First-principles data

Task: estimate the r2SCAN meta-GGA result for orthorhombic Sc4IrAl3 (#47).
Answer: a 3.479 angstrom, unit-cell parameter b 4.636 angstrom and c-axis length 9.144 angstrom

Q: What does HSE06 hybrid DFT give for the (100) orthorhombic silver indium sulfide surface (14.0 Å slab)?
A: The average nearest-neighbor distance is 2.450 angstrom, the z_max − z_min of the slab's atomic positions is 12.53 angstrom and the smallest interatomic separation is 2.377 angstrom.

Task: estimate the BEEF-vdW result for the (001) clinopyroxene NaScGe2O6 surface (10.7 Å slab) (remark: doubtful: it includes the strain energy of another functional's geometry).
Answer: surface energy per unit area 1.1 J/m²

Q: What does HSE06 hybrid DFT give for tetragonal MgCdHgTe3 (#115)?
A: The calculated widest gap in the density of states around EF is 1.353 eV and the calculated ε(lowest unoccupied) − ε(highest occupied) is 1.353 eV.